Calculated properties

* GaInPSb in Pmm2: AM05 calculated band gap 0.00 eV
* Mo₂W₂S₃Te₅ in Pm, under biaxial strain of -3.6% in the (001) plane: PBE0@PBE calculated band gap 1.18 eV
* rutile-type ZrO₂: GW (G₀W₀@LDA) calculated band gap 5.20 eV; vs experiment: ZrO2 (phase not stated): band gap = 5.6 eV
* Ga₂ZnSe₄ in Ama2, under biaxial strain of -1% in the (001) plane: HSE06@PBE calculated band gap 1.76 eV; vs experiment: unstrained Ga2ZnSe4 (phase not stated): band gap = 2.2 eV (298 K, approximate value)